{"compound": "AlGaInN4Sc", "space_group": "No. 6", "method": "r²SCAN", "bulk modulus B0 [GPa]": 170}
{"compound": "C4Cl3CoO4Si", "space_group": "No. 146", "system": "[11-20] axis strained by +1.5%, remaining dimensions unchanged", "method": "r²SCAN+D3(BJ)", "elastic strain energy [meV/atom]": 0.183, "uniaxial stress σ (positive in tension) [GPa]": 0.202}